r2SCAN+rVV10 predicts that Br6 Ca1 Ge1 Rb2 in Fm-3m has a centre of gravity of the occupied Br 4p states with respect to the top of the valence band of -1.83 eV.
DFT (r2SCAN) gives K3 La2 Nd1 O6 in C2/m a volume of 18 A^3/atom.
r2SCAN shifted to the HSE06 gap with spin–orbit coupling predicts that F7 Fr1 Y2 in Cmmm has a photon energy at which the direct absorption coefficient reaches 1 μm⁻¹ of 8.63 eV, a computed absorption onset energy minus bandgap of 0.35 eV, a photon energy at which the direct absorption coefficient reaches 10 μm⁻¹ of 9.93 eV, an optical absorption coefficient for vertical transitions at a wavelength of 589 nm of 0.00 per μm and an ideal PCE at 0.5 μm absorber thickness (direct transitions only) of 0.0 %.
DFT (r2SCAN) gives Ti6TaMo2 in C2/m a N(EF) of 1.15 per eV per atom.
DFT (r2SCAN) gives Al3 Cu1 Hf2 Ir2 Zr1 in Amm2 a Re(ε) at 633 nm of -1.2 and an imaginary part of the relative permittivity at 633 nm of 24.
DFT (r2SCAN) predicts that K3(S2O7)(HSO4) in P21/c has a principal EFG component Vzz at the H site of 2.57 ×10²¹ V/m², an EFG asymmetry parameter η at the H site of 0.19, a magnitude of CQ(H) of 0.177 MHz and a highest zero-field quadrupole resonance frequency of the H nuclei of 0.142 MHz.
DFT (r2SCAN) gives Ga3 Ni2 Ti3 in P-62m a Re(ε) at 633 nm of 1.7 and an imaginary part of the relative permittivity at 633 nm of 27.
DFT (r2SCAN) predicts that Au1 Ni1 S2 in R-3m has a plasma energy ħω_p of 2.37 eV, a Fermi velocity vF (rms) of 3.06 ×10⁵ m/s, a ρ·λ of 32.0 ×10⁻¹⁶ Ω m², a minimum plasma energy ħω_p of 1.03 eV, a ħω_p (max) of 2.81 eV and a ρ0λ along the best axis of 23.4 ×10⁻¹⁶ Ω m².
DFT (r2SCAN) gives Ag2 Ca1 Y2 in P4/mbm a ratio of absorption cross-section to particle volume for a small sphere suspended in water at wavelengths of 400 to 700 nm of 40 μm²/μm³ and a ratio of absorption cross-section to particle volume for a small sphere suspended in water at wavelengths of 700 to 1350 nm of 5.9 μm²/μm³.
DFT (r2SCAN) predicts that La3Rh3Sn in Cmcm has a number of electrons in occupied 5s states per Sn atom of 1.3, a Sn 5s-band center vs. EF (occupied states) of -7.87 eV, a number of electrons in occupied 5p states per Sn atom of 2.7 and a Sn 5p-band center vs. EF (occupied states) of -2.67 eV.
DFT (r2SCAN) gives LaAg2In in P63/mmc a free-carrier plasma energy without interband screening of 4.03 eV, a lowest principal unscreened plasma frequency of 3.36 eV, a lowest plasmon frequency of 11.00 eV, a plasmonic FOM (−Re ε/Im ε) at 633 nm of 0.27, a solar absorptivity of the opaque material of 41 % and a luminous transmittance of a 10 nm thick film of 36 %.
r2SCAN+rVV10 gives C19H16ClRh in C2 a ΔEf of 0.0 eV atom⁻¹.
DFT (r2SCAN) gives O1 Sc2 Sn1 in Pnma a ΔEf of -1.9 eV atom⁻¹.
r2SCAN+rVV10 predicts that C10H11BrN4 in P-1 has an energy spacing of the two uppermost valence bands of 0.20 eV.
DFT (r2SCAN) predicts that Al8 Rh2 Si1 in C2/m has a bulk modulus B0 of 126 GPa.
r2SCAN+rVV10 predicts that La1 Sb2 in Cmce has a N(EF) of 0.27 per eV per atom.
r2SCAN+rVV10 gives I2 O1 Ra2 in Ibam a principal EFG component Vzz at the Ra site of 35.0 ×10²¹ V/m², an EFG asymmetry parameter η at the Ra site of 0.38, a principal EFG component Vzz at the O site of -0.70 ×10²¹ V/m², an EFG asymmetry parameter η at the O site of 0.16, a magnitude of CQ(O) of 0.432 MHz and a highest zero-field quadrupole resonance frequency of the O nuclei of 0.129 MHz.
r2SCAN+rVV10 predicts that Al1 Cs2 Ga1 Se4 in C2 has an electron DOS mass mde of 0.83 m_0, an effective density of states for electrons at T = 300 K of 1.9e+19 cm^-3, an energy separation to the next conduction band of 0.72 eV, an effective hole mass of 1.8 m_0, a hole DOS effective mass of 3.1 m_0 and an effective density of states at the valence band edge at 300 K of 1.4e+20 cm^-3.
r2SCAN+rVV10 predicts that La3GeS6 in Cmc21 has an electron DOS mass mde of 2.6 m_0, an effective density of states for electrons at T = 300 K of 1e+20 cm^-3, a spacing of the two lowest conduction bands in the spin channel of the CBM of 1.05 eV, an effective hole mass of 4.2 m_0, a hole DOS effective mass of 6.9 m_0 and an effective density of states at the valence band edge at 300 K of 4.5e+20 cm^-3.
r2SCAN+rVV10 predicts that LiTlPm2S4 in Cmcm has a volume of 25 A^3/atom.
DFT (r2SCAN) gives Au9 Sn2 Sr3 in Immm a reflectance at 450 nm of 59 %, a reflectance at 550 nm of 65 %, a reflectance at 633 nm of 69 % and a reflectance at 650 nm of 69 %.
r2SCAN shifted to the HSE06 gap gives Bi3 Co3 Mg1 Nb2 in Cc a RI at 589 nm (9° from the c axis) of 6.07, an index of refraction along b at a wavelength of 589 nm of 6.39 and a refractive index at 589 nm nearly normal to the bc plane of 6.30.
hybrid DFT (HSE06) gives Fe1 Ge1 O1 Te1 in P4/nmm a computed smallest direct band-gap energy Eg,dir of 0.44 eV.
hybrid DFT (HSE06) predicts that C5 Ca4 Fe1 Ni2 in C2/m has a computed E_gap of 0.0 eV.